DFT results

Q: What does PBEsol ΔSCF on r²SCAN+rVV10 geometries give for a surface Mo atom (bonded to 10 Mo, and to 2 Cl and W of the adsorbate; 0.3 Å above the adsorbate-free surface's top heavy atom; one of 2 alike) beside reacted WCl5 (split into ClW (on Mo) and 4 × Cl (on Mo)) on clean Mo(110) (surface concentration Γ = 0.89 nm⁻²) (remark: its lab check passed, but had no case like this; other products may be lower)?
A: The core-level Mo 3d5/2 binding energy (from the Fermi level, calibrated to one measured line) is 227.89 eV and the core-level Mo 3d5/2 binding-energy shift (relative to the substrate's own line) is -0.01 eV.